Calculations on orthorhombic NbRh₅ [Cmmm] with hybrid DFT (HSE06) yield a B0 of 280 GPa.

With PET-OMat-S (machine-learned potential), we obtain for cubic CuNiH₃ [Pm3̄m] a B0 of 137 GPa.

With SevenNet-0+D3(BJ) (machine-learned potential), we obtain for trigonal GeGaSbSe [P3m1] a B0 of 46 GPa.

With PET-MAD-S 1.6 (machine-learned potential), we obtain for tetragonal AgCu₂SbTe₄ [I4̄2m] a B0 of 46 GPa.

With DFT-PBEsol, we obtain for Ta2NbN3 [P-62c] a B0 of 319 GPa.

With DFT-PBEsol, we obtain for rhombohedral V₂CGe [R3m] a B0 of 203 GPa. In experiments on V2CGe (MAX phase, P63/mmc), the bulk modulus is 165 GPa.

With DFT-PBEsol, we obtain for trigonal MgScPt₂Ga₂ [P3̄m1] a B0 of 125 GPa.

With DFT-PBEsol, we obtain for rhombohedral CoPtNiSi₃ [R3m] a B0 of 185 GPa.

Calculations on trigonal MgLaIr₂Ge₂ [P3̄m1] with DFT-PBEsol yield a B0 of 121 GPa.

Calculations on trigonal Cd₃BeS₃Te [P3m1] with DFT-PBEsol yield a B0 of 56 GPa.

Calculations on tetragonal HfZrPd₂Cu₂Al₂ [P4̄m2] with PET-OMAD-S (machine-learned potential) yield a B0 of 143 GPa.

With HISS, we obtain for tetragonal BaMgGa₃ [I4̄m2] a B0 of 47 GPa.